First-principles data

AM05 predicts that SrZn$_{3}$O$_{4}$ (Pm$\bar{3}$m, #221) has a bulk modulus of 137 GPa.

PET-OMAD-S (machine-learned potential) predicts that Al$_{7}$P$_{2}$As$_{5}$ (R3m, #160) has a bulk modulus of 72 GPa.

DFT (PBEsol) predicts that Ca$_{2}$ScS$_{3}$ (P$\bar{3}$m1, #164) has a bulk modulus of 75 GPa.

HSE06+D3(BJ) predicts that TaMoS3Te (P3m1) has a bulk modulus of 70 GPa.

PET-OMAD-S (machine-learned potential) gives Ir$_{2}$B$_{3}$ (P6$_{3}$/mmc, #194) a bulk modulus of 291 GPa.

DFT (PBEsol) gives InSe (Pnnm, #58) (remark: doubtful: it relaxed to a cell whose proportions differ from the given one's by over 8%) a bulk modulus of 34 GPa. As measured, InSe (phase not stated) has a bulk modulus of 24 GPa.

PET-MAD-S 1.6+D3(BJ) (machine-learned potential) predicts that ordered Ga$_{0.8}$Al$_{0.2}$Sb (R3m, #160) has a bulk modulus of 52 GPa.

B3LYP predicts that CdHgZn2Te4 (Cm) has a bulk modulus of 38 GPa.